Compound & Symmetry & Case & Functional & Remark & Result \\
\hline
zinc-blende ZnS & F-43m & Na on Zn's site, in its lowest form at each charge & HSE06 & not checked against measurements & one third of the trace of the isotropic elastic dipole tensor, Tr(P)/3, in the -1 charge state with the Fermi energy at the valence-band edge (positive if the defect expands the lattice) 5.4 eV \\
Ag & - & substitutional gold & RPBE & the same calculation in PBEsol missed its lab check & triply degenerate eigenvalue of the elastic dipole tensor (> 0 for dilatation of the crystal) -0.2 eV \\